compound & space group & method & stabilization energy of the lowest collinear or noncollinear state relative to the ferromagnet [meV per magnetic atom] \\
\hline
TaRu$_2$O$_6$ & No. 136 & r²SCAN & 61 \\
Ni16CoSi7O32 & Cm & r²SCAN+U & 26 \\